First-principles data

crystal & symmetry & case & method & result \\
\hline
B2 VRu & Pm-3m & Mo substituting for V, 1 in 16 & r2SCAN & density of states within about 0.4 eV of the Fermi energy 1.243 states/eV per atom \\
SrZn4Ge3 & P4/mmm & neutral Zn interstitial, 32-atom cell & AM05 & density of states within about 0.4 eV of the Fermi energy 0.231 states/eV per atom \\
Fe$_6$Co$_5$Ni & P-3m1, #164 & - & PBEsol & density of states within about 0.4 eV of the Fermi energy 0.954 states/eV per atom; spin polarisation near the Fermi level -66.97 %; largest local spin magnetic moment μ$_{spin}$ 2.753 μB \\
Fe$_5$Pb & P2/m, #10 & - & PBEsol & density of states within about 0.4 eV of the Fermi energy 0.886 states/eV per atom; spin polarisation near the Fermi level -16.92 %; largest local spin magnetic moment μ$_{spin}$ 2.539 μB \\
Hf$_2$Pt$_9$Sb & P4/mmm, #123 & - & v2-sregTM & density of states within about 0.4 eV of the Fermi energy 0.389 states/eV per atom \\
SrPd3CuAg & P63/mmc & - & HSE06 & density of states within about 0.4 eV of the Fermi energy 0.236 states/eV per atom \\
Ga$_3$AlN$_2$Sb$_2$ & P1, #1 & neutral missing N atom (v$_{\mathrm{N}}$) (site 2 of 4), 32-atom cell & PBEsol & density of states within about 0.4 eV of the Fermi energy 0.226 states/eV per atom \\
NbS & P-3m1, #164 & Co substitutional on Nb (Co$_{\mathrm{Nb}}$), 1 in 18 & r2SCAN & density of states within about 0.4 eV of the Fermi energy 0.571 states/eV per atom \\
Fe$_3$Pt$_4$Cu & P4/mmm, #123 & Mn substitutional on Fe (Mn$_{\mathrm{Fe}}$) (site 2 of 2), 16.7% Mn & r2SCAN & density of states within about 0.4 eV of the Fermi energy 0.599 states/eV per atom; spin polarisation near the Fermi level -38.24 %; total magnetic moment per cell 22.24 μB; largest local spin magnetic moment μ$_{spin}$ 3.858 μB \\
Ti$_3$Si & Cmcm, #63 & - & PBEsol & density of states within about 0.4 eV of the Fermi energy 1.008 states/eV per atom \\
Re$_3$P$_4$ & P-1, #2 & - & AM05 & density of states within about 0.4 eV of the Fermi energy 0.405 states/eV per atom \\
Hf$_5$Co$_2$Au & I4/mcm, #140 & Ga substitutional on Au (Ga$_{\mathrm{Au}}$), 1 in 4 & PBEsol & density of states within about 0.4 eV of the Fermi energy 1.043 states/eV per atom \\